Simulation summary

LuPdTl intermetallic in No. 189 by r2SCAN meta-GGA -> magnetic moment 0.0 μB/atom
strontium silver hydride Sr3Ag2H9 in No. 164 by DFT (PBEsol) -> formation energy -0.3 eV/atom
thallium thorium fluoride TlThF5 in No. 2 by HSE06 hybrid DFT -> calculated minimum direct energy gap 5.81 eV
Ca2Ni4P3Si in No. 99 by r2SCAN meta-GGA -> magnetic moment 0.0 μB/atom
inverse perovskite Ca3OPb by HSE06 with spin-orbit coupling -> calculated E_gap 0.0 eV
FGaLiO4P in No. 2 by r2SCAN meta-GGA -> formation energy -2.5 eV/atom
cesium gold antimonide CsAu2Sb in No. 180 by HSE06 hybrid DFT -> calculated E_gap 1.9 eV
tetragonal spinel Cr2FeO4 by r2SCAN+U -> theoretical density 5.02 g/cm³, formation energy with respect to competing phases -50 meV per atom [experimental value: Cr2FeO4 (chromite, spinel, Fd-3m): density = 5.09 g/cm³ (X-ray density)]